Calculated properties

We ran r2SCAN on Ca2AlSi2 (Immm) and found that its average net Bader charge per Ca atom is 1.32 e, its average net Bader charge per Al atom is 0.84 e and its average net Bader charge per Si atom is -1.74 e.

We ran HSE06 on Ga4GeSe7 (#7) and found that its calculated band gap is 2.58 eV.

When Zr6C2O3N (#12) is calculated with r2SCAN, the ρλ along the worst axis is 23.8 ×10⁻¹⁶ Ω m².

We ran r2SCAN on Mg2IrGa (#194) and found that its λ_dip (reflectance) is 670 nm and its reflectivity at the dip is 42 %.

We ran r2SCAN shifted to the HSE06 gap on K2GeS6O21 (#147) and found that its direct absorption onset at α = 1 μm⁻¹ is 6.35 eV, its calculated absorption edge offset above E_g is 0.12 eV, its direct absorption onset at α = 10 μm⁻¹ is 7.05 eV, its coefficient of direct absorption for 589 nm light is 0.00 per μm and its ideal solar cell efficiency for a 0.5 μm thick absorber with direct absorption only is 0.0 %.

We ran r2SCAN on La2YMg3Ir2Pt (Amm2) and found that its imaginary part of the interband dielectric function at 3 eV is 13 and its imaginary part of the interband dielectric function at 5 eV is 7.4.

We ran r2SCAN+rVV10 on LaAgP2Se6 (#163) and found that its elastic stiffness C11 is 51.8 GPa, its elastic stiffness C12 is 27.7 GPa, its elastic stiffness C13 is 10.3 GPa, its elastic stiffness C33 is 26.8 GPa, its elastic stiffness C44 is 6.2 GPa and its elastic stiffness C15 is -3.2 GPa.

When Zr2RuZn (P4/mmm) is calculated with r2SCAN, the elastic stiffness C11 is 254 GPa, the elastic stiffness C12 is 97.4 GPa, the elastic stiffness C13 is 109 GPa, the elastic stiffness C33 is 188 GPa, the elastic stiffness C44 is 59.4 GPa and the elastic stiffness C66 is 74.3 GPa.

We ran r2SCAN on TlSH (#63) and found that its CBM effective mass is 0.32 m_0.

When Sc6Fe (#62) is calculated with r2SCAN, the shortest Sc–Fe bond length is 2.46 angstrom.

We ran r2SCAN on TaRuPt2 (P4/mmm) and found that its plasma energy ħω_p is 4.56 eV, its square root of the mean-square Fermi velocity is 4.37 ×10⁵ m/s, its bulk resistivity × electron mean free path is 11.5 ×10⁻¹⁶ Ω m², its lowest free-carrier plasma energy is 4.03 eV, its maximum plasma energy ħω_p is 5.47 eV and its resistivity–mean free path product along the best axis is 7.85 ×10⁻¹⁶ Ω m².

We ran r2SCAN on LaRhCu2 (#59) and found that its L* value is 77, its CIELAB a* is 1, its CIELAB b* is 1 and its C* is 1.